Computed values

Compound	System	Theory	Remark	Result
pristine CoSi₂(111) terminated by a complete Si–Co–Si triple layer	C atom (bonded to H and 2 C; one of 5 alike) of intact adsorbed MgCp2, coverage 0.91 per nm²	PBEsol ΔSCF on r²SCAN+rVV10 geometries	its lab check passed, but had no case like this; partly dissociated, with a bond stretched by over 18%	C 1s core-level binding energy relative to EF (calibrated against one experimental peak) 284.18 eV
O-precovered Ru(0001) (0.25 ML, hcp sites, 2×2)	C atom (bonded to 3 H and N; one of 2 alike) of intact adsorbed SiMe3(NMe2), coverage 0.99 per nm²	RPBE ΔSCF on r²SCAN+rVV10 geometries	its lab check passed, but had no case like this	C 1s core-level binding energy relative to EF (calibrated against one experimental peak) 285.23 eV
NiSi(010) (clean surface, Pnma indexing, b = shortest axis)	C atom (bonded to O and 2 C, and to Si of the surface) of intact adsorbed acetone, coverage 0.89 per nm²	PBEsol ΔSCF on r²SCAN+rVV10 geometries	its lab check passed, but had no case like this; the thin slab distorts; the surface is metastable, as it has a lower form	C 1s core-level binding energy relative to EF (calibrated against one experimental peak) 285.49 eV
adsorbate-free Mo(110)	C atom (in C2H6N; bonded to 3 H and N; one of 2 alike) of the adsorbed product of the step Ta(NMe2)5 → Ta(NMe2)4* + NMe2*, coverage 0.89 per nm²	r²SCAN ΔSCF on r²SCAN+rVV10 geometries	its lab check passed, but had no case like this; the product may have lower forms	C 1s core-level binding energy relative to EF (calibrated against one experimental peak) 285.67 eV
bare (0001) surface of α-Al₂O₃	C atom (bonded to 3 H and C) of intact adsorbed acetic acid, coverage 0.73 per nm²	r²SCAN ΔSCF on r²SCAN+rVV10 geometries	at best metastable, as a reacted form is lower	C 1s core-electron binding energy (CEBE) from the adsorbate-free substrate's vacuum level on a scale anchored to one measured line 291.21 eV
gaseous 2,2,2-trifluoroethanol (CF3CH2OH)	C atom (bonded to 3 F and C), isolated molecule	RPBE ΔSCF on r²SCAN+rVV10 geometries	-	C 1s binding energy (referenced to the vacuum level, calibrated to one measured line) 298.13 eV; shift in C 1s core ionisation energy relative to carbon attached to 4 H in CH₄ gas 7.29 eV
β-Si3N4(0001) with 6.0 NH2 and 6.0 NH per nm²	C atom (in C6H18N3Zr; bonded to 3 H and N; one of 6 alike) of the adsorbed product of the step N-H* + Zr(NMe2)4 → N-Zr(NMe2)3* + HNMe2, coverage 0.67 per nm²	r²SCAN ΔSCF on r²SCAN+rVV10 geometries	its lab check passed, but had no case like this; the product may have lower forms	C 1s core-electron binding energy (CEBE) from the adsorbate-free substrate's vacuum level on a scale anchored to one measured line 289.17 eV
bare, unpassivated (110) NiAl	C atom (bonded to 3 H and Zn; one of 2 alike) of intact adsorbed ZnMe2, coverage 1.08 per nm²	PBEsol ΔSCF on r²SCAN+rVV10 geometries	its lab check passed, but had no case like this; at best metastable, as a reacted form is lower	C 1s core-level binding energy relative to EF (calibrated against one experimental peak) 282.92 eV